Calculated properties

Within PET-OMAD-S (machine-learned potential), FeO$_6$RuTi$_2$ in R3 (at 3 GPa) is found to have a volume of 9.5 Å³ per atom.
Within PBE+D3(BJ), TiReS2Se2 in Pm is found to have a shortest distance from Ti to its first shell of neighbours of 2.379 Å and a longest distance from Ti to its first shell of neighbours of 2.562 Å.
Within PBEsol, Ge$_2$N$_4$Si in Cc (+1.12% shear strain between [010] and [001]) is found to have a mean electron effective mass of 0.30 electron masses.
Within r²SCAN+rVV10, Cl$_2$Mn in C2/m is found to have a largest spin moment on one atom of 4.513 μB.
AlGaN$_2$ in P4/mmm was studied in PBE, where its lattice constant a equals 2.953 Å, its lattice constant c equals 4.180 Å, its density equals 5.680 g/cm³, its mean distance to the nearest neighbour equals 2.088 Å, its shortest distance from Ga to its first shell of neighbours equals 2.088 Å and its longest distance from Ga to its first shell of neighbours equals 2.090 Å.
Within PET-OMat-S (machine-learned potential), TaRu3 in Pm-3m (+0.5% uniaxial strain along [110]) is found to have a volume of 14.8 Å³ per atom.
O$_8$TiZr$_3$ in I$\bar{4}$2m (+0.75% biaxial strain in the (001) plane) was studied in PBE (remark: doubtful), where its hole mass (harmonic mean over directions) equals 1.737 m_e.
Within LDA, Ir$_3$V in Pm$\bar{3}$m (on the lattice of VPt3) is found to have a density of states within about 0.2 eV of the Fermi level of 0.604 states/eV per atom and a mean Fermi velocity of 4.486 10⁵ m/s.